According to optB86b-vdW, an atomically thin sheet of ordered Hf0.5Ti0.5S2 has an ionization energy of 6.24 eV.